Simulation summary

| Crystal | Case | Theory | Remark | Thermochemical reaction threshold ΔE(0 K) [eV] |
|---|---|---|---|---|
| the gas-phase ion-pair formation e⁻ + SiCl2(PH3) → SiCl(PH3)⁺ + Cl⁻ + e⁻ | - | PBE0-D3(BJ)//ωB97X-D3(BJ) | not checked against measurements | 7.28 |
| gas-phase ion-pair dissociation e⁻ + B(O)H → BH⁺ + O⁻ + e⁻ | - | r2SCAN-D4//ωB97X-D3(BJ) | not checked against measurements | 17.72 |
| the gas-phase dissociative ionization e⁻ + Ta(NtBu)(OH)2 → Ta(NtBu)(OH) + OH⁺ + 2 e⁻ | - | B2GP-PLYP-D3(BJ)//ωB97X-D3(BJ) | not checked against measurements | 18.47 |
| gas-phase dissociative ionization e⁻ + Cu(hfac)(vtms) → Cu(vtms) + hfac⁺ (rearranged) + 2 e⁻ | hfac: hexafluoroacetylacetonato, vtms: vinyltrimethylsilane | B2GP-PLYP-D3(BJ)//ωB97X-D3(BJ) | not checked against measurements | 15.48 |
| dissociative electron capture by gaseous CuCl(N2) to give Cu(N2) + Cl⁻ | - | PBE0-D3(BJ)//ωB97X-D3(BJ) | not checked against measurements; a ligand is only loosely held, with no true bond | 1.19 |
| reaction InH2(NH2)(g) + e⁻ → InH2(g) + NH2⁻(g) | - | CCSD(T)//ωB97X-D3(BJ) | not checked against measurements | 2.60 |
| dissociative attachment of a free electron to Re(O)H (gas phase, products ReH⁻ and O) | - | CCSD(T)//ωB97X-D3(BJ) | not checked against measurements; some of this molecule's thresholds have a large triples correction; includes a large, rough spin-orbit shift; a ground state's spin is unsure | 5.50 |
| gas-phase dissociative electron attachment e⁻ + GaCl2(OSiMe3) → GaCl(OSiMe3)⁻ + Cl | - | ωB97M-V//ωB97X-D3(BJ) | not checked against measurements | 1.27 |
| SiCl3⁻ formation through loss of neutral CF3 in DEA to gaseous Si(CF3)Cl3 | - | ωB97M-V//ωB97X-D3(BJ) | not checked against measurements | 0.69 |
| the gas-phase dissociative ionization e⁻ + CF3COMe → CF3 + CH3CO⁺ + 2 e⁻ | parent molecule: 1,1,1-trifluoroacetone | B2GP-PLYP-D3(BJ)//ωB97X-D3(BJ) | this method's mean absolute error is over its lab check's limit | 10.40 |
| gas-phase electron-impact dissociative ionization e + Si2Br6 → SiBr3SiBr2⁺ + Br + 2e | parent molecule: hexabromodisilane | B2GP-PLYP-D3(BJ)//ωB97X-D3(BJ) | not checked against measurements | 11.05 |
| gas-phase dissociative electron attachment e⁻ + MoCl4(NEtMe) → MoCl3(NEtMe)⁻ + Cl | - | PBE0-D3(BJ)//ωB97X-D3(BJ) | not checked against measurements | 0.31 |
| gas-phase dissociative ionization e⁻ + GaH3(thf) → GaH3⁺ (as loosely held pieces) + THF + 2 e⁻ | thf: tetrahydrofuran | r2SCAN-D4//ωB97X-D3(BJ) | not checked against measurements | 10.90 |
| gas-phase dissociative ionization e⁻ + ZnMe(O2CH) → Zn(O2CH)⁺ + CH3 + 2 e⁻ | - | PBE0-D3(BJ)//ωB97X-D3(BJ) | not checked against measurements | 11.35 |
| the gas-phase dissociative ionization e⁻ + NiCl2(cod) → NiCl2 + cod⁺ + 2 e⁻ | cod: 1,5-cyclooctadiene | ωB97M-V//ωB97X-D3(BJ) | not checked against measurements | 9.80 |
| gas-phase dissociative electron attachment e⁻ + MoCl5(SMe) → MoCl4(SMe)⁻ + Cl | - | B2GP-PLYP-D3(BJ)//ωB97X-D3(BJ) | not checked against measurements | -2.50 |
| gas-phase electron-impact dissociative ionization e + SiH2ClI → SiH2I⁺ + Cl + 2e | - | PBE0-D3(BJ)//ωB97X-D3(BJ) | not checked against measurements | 12.22 |
| the gas-phase ion-pair formation e⁻ + C6F12O → CF3CFC(O)CF2CF3⁻ + CF3⁺ + e⁻ | parent molecule: perfluoro(2-methyl-3-pentanone) | PBE0-D3(BJ)//ωB97X-D3(BJ) | not checked against measurements | 8.93 |
| the gas-phase ion-pair formation e⁻ + SiMe3(Me-amd) → SiMe3⁺ + Me-amd⁻ + e⁻ | Me-amd: N,N'-dimethylacetamidinato | ωB97M-V//ωB97X-D3(BJ) | not checked against measurements | 8.55 |
| gas-phase dissociative ionization e⁻ + CoMe(CO)3 → Co(CO)3 + CH3⁺ + 2 e⁻ | - | r2SCAN-D4//ωB97X-D3(BJ) | not checked against measurements; the double hybrid and the other functionals disagree; a ground state's spin is unsure | 11.83 |
| the gas-phase ion-pair formation e⁻ + Ru(CO)(PH3) → Ru(PH3)⁻ + CO⁺ + e⁻ | - | r2SCAN-D4//ωB97X-D3(BJ) | not checked against measurements; a ground state's spin is unsure | 15.51 |
| gas-phase ion-pair formation e⁻ + BuPO3H2 → CH3CH2CH2CH2P(O)OH⁺ + OH⁻ + e⁻ | parent molecule: butylphosphonic acid | ωB97M-V//ωB97X-D3(BJ) | not checked against measurements | 10.43 |
| gas-phase dissociative electron attachment e⁻ + RuMeF2 → RuF2 + CH3⁻ | - | B2GP-PLYP-D3(BJ)//ωB97X-D3(BJ) | not checked against measurements | 2.01 |
| gas-phase dissociative electron attachment e⁻ + Te(OH)(OMe) → Te(OH)⁻ + OCH3 | - | ωB97M-V//ωB97X-D3(BJ) | not checked against measurements | 0.51 |
| the gas-phase dissociative ionization e⁻ + ZnEt(NH2) → Zn(NH2) + C2H5⁺ + 2 e⁻ | - | ωB97M-V//ωB97X-D3(BJ) | not checked against measurements | 10.99 |
| gas-phase ion-pair formation e⁻ + Si(tBu)F2 → Si(tBu)F⁺ + F⁻ + e⁻ | - | CCSD(T)//ωB97X-D3(BJ) | not checked against measurements | 10.03 |
| gas-phase ion-pair dissociation e⁻ + SnBrI3 → SnI3⁺ + Br⁻ + e⁻ | - | r2SCAN-D4//ωB97X-D3(BJ) | not checked against measurements | 7.24 |
| gas-phase ion-pair dissociation e⁻ + CF3OH → CF2OH⁺ + F⁻ + e⁻ | parent molecule: trifluoromethanol | CCSD(T)//ωB97X-D3(BJ) | not checked against measurements | 9.93 |
| Bi(OH)⁻ formation through loss of neutral OH in DEA to gaseous Bi(OH)2 | - | PBE0-D3(BJ)//ωB97X-D3(BJ) | not checked against measurements | 1.52 |
| the gas-phase dissociative electron attachment e⁻ + SnMe3 → SnMe2⁻ + CH3 | - | CCSD(T)//ωB97X-D3(BJ) | not checked against measurements | 0.87 |
| gas-phase dissociative ionization e⁻ + Si(OH)2(OMe)2 → Si(OH)(OMe)2 + OH⁺ + 2 e⁻ | - | r2SCAN-D4//ωB97X-D3(BJ) | not checked against measurements | 18.61 |
| gas-phase dissociative ionization e⁻ + GaMe → Ga⁺ + CH3 + 2 e⁻ | - | ωB97M-V//ωB97X-D3(BJ) | not checked against measurements | 8.59 |